Q: What does r2SCAN give for a near-interface O vacancy with 2 N substituted for 2 O beside it, for amorphous HfO₂ on amorphous SiO₂ (depth in a-HfO₂ = 0.3 Å, relative to interface 1) (remark: one site in one model; involves a charge at which two N have bonded as N2 or its anion; the defect moves or rebonds away from this site; includes a wider rearrangement of the stack; an unsure charge correction; the same calculation in HSE06 missed its lab check)?
A: The +4/0 trap level above the valence band edge of amorphous HfO₂ is 1.43 eV.

Q: What does r2SCAN give for O-vacancy defect near the interface of an amorphous HfO₂ film on amorphous Al₂O₃ (depth in a-Al₂O₃ = 0.9 Å, relative to interface 1) (remark: one site in one model; a metastable level in HSE06; a lower structure may be missing; the same calculation in HSE06 missed its lab check)?
A: The +2/+1 trap level above the valence band edge of amorphous HfO₂ is 3.09 eV.